Computed values

formula	symmetry	system	theory	remark	result
AlMo$_{3}$	Pm$\bar{3}$n	cobalt substitutional on molybdenum	PBEsol + defect scattering theory	not checked against measurements; it's magnetic in only some functionals	residual resistivity in the dilute limit 41.8 μΩ cm per at.%
copper dialuminide	I4/mcm	argon substitutional on aluminum	r2SCAN + defect scattering theory	not checked against measurements	residual resistivity in the dilute limit (averaged over directions) 13.4 μΩ cm per at.%; residual resistivity in the dilute limit (along a) 14.4 μΩ cm per at.%; residual resistivity in the dilute limit (along c) 11.4 μΩ cm per at.%
Al$_{3}$Y	P6$_{3}$/mmc	interstitial aluminum	PBEsol + defect scattering theory	not checked against measurements; another form has nearly the same energy	residual resistivity in the dilute limit (averaged over directions) 20.5 μΩ cm per at.%
CoSi2	Fm-3m	interstitial Ti	LAK + defect scattering theory	not checked against measurements	residual resistivity in the dilute limit 5.51 μΩ cm per at.%